Computed values

According to r²SCAN, UAg2Ge2 (I4/mmm) has a magnetic moment per atom of 0.6 Bohr magnetons per atom.
According to GGA-PBEsol, BaLaPSe (R3m) (with the lattice vectors of SrLaPSe) has an electron effective mass of 0.31 mₑ.
At the PET-OMat-S (machine-learned potential) level, indium tantalate (Cmcm) shows a G<sub>H</sub> of 36.06 GPa, a VRH Young's modulus of 92.08 GPa, a Poisson's ratio from the Hill-averaged bulk and shear moduli of 0.277, a longitudinal acoustic velocity (polycrystalline average) of 4.263 km s⁻¹, a shear sound speed (polycrystalline) of 2.369 km s⁻¹ and a Debye characteristic temperature from elastic data of 315.1 K.
At the HSE level, HfGe<sub>7</sub>N<sub>8</sub>O<sub>4</sub> (Imm2) shows a cell volume per atom of 14 Å^3/atom.
At the GGA-PBEsol level, Ti2Au2C (R-3m) (remark: without LO-TO splitting) shows a highest phonon wavenumber at q = 0 (without LO–TO splitting) of 677 cm⁻¹.
At the TASK level, TaPt<sub>2</sub>S<sub>4</sub>Te<sub>2</sub> (C2/m) (remark: doubtful: a missing or small moment may come from starting with too little spin, or none) shows a density of states within about 0.2 eV of the Fermi energy of 0.508 states/eV per atom.
According to PET-OMat-S (machine-learned potential), Ni<sub>2</sub>Ag<sub>2</sub>Cu<sub>3</sub>Al<sub>3</sub> (Cm) (remark: without LO-TO splitting) has a highest phonon wavenumber at q = 0 (without LO–TO splitting) of 324 cm⁻¹.
According to GGA-PBEsol, Cd<sub>2</sub>SnZn<sub>2</sub>Te<sub>5</sub> (Cc) has a theoretical density of 5.755 g/cm³, an average nearest-neighbour interatomic distance of 2.693 angstrom, a length of lattice vector a of 8.040 angstrom, a lattice parameter b of 22.82 angstrom, a length of lattice vector c of 7.493 angstrom and a β (conventional cell) of 110.9 degrees.
At the r²SCAN level, PtCo<sub>2</sub>Ni<sub>2</sub>Si<sub>10</sub> (R3m) (3 GPa) shows a cell volume per atom of 13 Å^3/atom.
At the SG4 level, ordered Sn<sub>0.0625</sub>Ge<sub>0.125</sub>Si<sub>0.8125</sub> (P-42m) (remark: doubtful: the gap is so narrow that the bands may be crossed or inverted) shows a calculated band gap of 0.1 eV.
At the PET-OMat-S (machine-learned potential) level, CaLaPd<sub>2</sub>As<sub>2</sub> (P-3m1) shows a lowest q = 0 optical phonon frequency ν<sub>opt</sub> (minus sign if imaginary) of 64.64 cm⁻¹.
According to r²SCAN, Hf<sub>2</sub>AlSi<sub>2</sub> (Immm) has a length of lattice vector a of 3.839 angstrom, a lattice parameter b of 5.558 angstrom, a length of lattice vector c of 7.751 angstrom, a theoretical density of 8.837 g/cm³ and an average nearest-neighbour interatomic distance of 2.552 angstrom.
According to AM05, K<sub>2</sub>In (P6/mmm) has a cell volume per atom of 40 Å^3/atom.
At the LDA level, Hf2Mn4Al3 (P-3m1) (on the lattice of Ti2Mn4Al3) shows a density of states within about 0.2 eV of the Fermi energy of 0.705 states/eV per atom, an electron spin polarization in an energy window around E<sub>F</sub> of -73.82 %, a maximum site-projected spin moment of 1.110 μB, a MAE (positive for easy axis) of 0.169 meV atom⁻¹, a magnetocrystalline anisotropy energy per unit volume (positive values favor an easy axis) of 2.133 MJ/m³ and a m<sub>L</sub> (most magnetic element) of 0.013 μB.
At the SCAN+rVV10 level, SiO2 (Cc) shows an electron effective mass of 0.57 mₑ. Experimentally, SiO2 (amorphous) has an electron mass of 0.5 m_e (film, tunnelling effective mass, thermally grown thin oxide, Fowler-Nordheim tunnelling).
According to HSE, Nb<sub>5</sub>CrMn<sub>4</sub> (P4/mmm) (under biaxial strain of -4.5% in the (001) plane) has a calculated band gap of 0.0 eV.
At the PET-OMat-S (machine-learned potential) level, NaAcFeH<sub>6</sub> (P3m1) shows a lowest q = 0 optical phonon frequency ν<sub>opt</sub> (minus sign if imaginary) of 130.5 cm⁻¹.
According to r²SCAN, CoNi<sub>2</sub>InSb (P-6m2) ([1-100] axis strained by +1.5%, remaining dimensions unchanged) has a density of states within about 0.2 eV of the Fermi energy of 0.862 states/eV per atom, a strain-induced change in total energy of 2.303 meV atom⁻¹ and a uniaxial tensile stress (negative in compression) of 3.296 GPa.
At the r²SCAN+SOC level, Ti<sub>2</sub>Nb<sub>3</sub>Ru<sub>5</sub> (P4/mmm) (10 GPa) shows a density of states within about 0.2 eV of the Fermi energy of 0.836 states/eV per atom.
According to PET-OMat-S (machine-learned potential), AgCuZn4 (C2/m) has a formation energy of 0.0 eV atom⁻¹.
According to HSE, NaBrF<sub>2</sub> (R-3m) ((0001) plane strained biaxially by -3.6%, remaining dimensions unchanged) has a calculated lowest direct bandgap of 3.055 eV, a median optical excitation energy of 11.09 eV, a strain-induced change in total energy of 10.08 meV atom⁻¹ and an average of the two in-plane principal stresses (tension taken as positive) of -2.346 GPa.
According to LMBJ, tantalum pentoxide (P-1) (with the lattice vectors of V<sub>2</sub>O<sub>5</sub>) (remark: doubtful) has a hole eff. mass (directional harmonic avg.) of 2.362 mₑ.
At the GGA-PBEsol level, KLaAs (Imm2) (4 GPa) shows a density of states within about 0.2 eV of the Fermi energy of 0.597 states/eV per atom.
According to AM05, a 2D form of AgAs<sub>2</sub>BiSe<sub>6</sub> (remark: doubtful) has an ionisation energy of 5.6 eV.
According to LDA, C<sub>18</sub>H<sub>12</sub>AgS<sub>12</sub> (P-1) has a formation energy of 0.1 eV atom⁻¹.
At the PET-OMAD-S (machine-learned potential) level, ordered Ti<sub>0.25</sub>Zr<sub>0.75</sub>S<sub>1.5</sub>Se<sub>0.5</sub> (R-3m) shows a cell volume per atom of 22 Å^3/atom.
At the GGA-PBEsol level, AuNiP (P4/nmm) shows a formation energy of -0.1 eV atom⁻¹.
According to HSE, Cu<sub>2</sub>MgI<sub>4</sub> (Cmmm) has a calculated band gap of 1.1 eV.
According to SG4, Ta<sub>3</sub>Nb<sub>2</sub>Pt (Cmmm) has a density of states within about 0.2 eV of the Fermi energy of 0.772 states/eV per atom.
According to r²SCAN+rVV10, V<sub>2</sub>GaCl<sub>6</sub> (C2/m) has a maximum site-projected spin moment of 2.481 μB.
At the optB88-vdW level, Hf<sub>4</sub>ZnGaN<sub>2</sub> (P-6m2) shows a density of states within about 0.2 eV of the Fermi energy of 0.315 states/eV per atom.
According to MACE-MPA-0 (machine-learned potential), ScNi<sub>4</sub>Zn (F-43m) has an incompressibility of 140 GPa.